Simulation summary

With DFT-PBEsol, we obtain for rhombohedral LiSbOTe (R3m) a mass density of 5.936 g/cm^3, a mean nearest-neighbor separation of 2.556 Å, a cell parameter a of 3.767 Å, a cell length c of 18.60 Å and an average Te-site bond length (6 nearest neighbors) of 2.963 Å.

With DFT-PBEsol, we obtain for orthorhombic ordered In₀.₅Al₀.₅As₀.₅P₀.₅ (Pmn2₁) a mass density of 4.274 g/cm^3, a mean nearest-neighbor separation of 2.428 Å, a cell parameter a of 4.090 Å, a lattice parameter b of 8.151 Å, a cell length c of 5.773 Å and an average Al-site bond length (4 nearest neighbors) of 2.441 Å.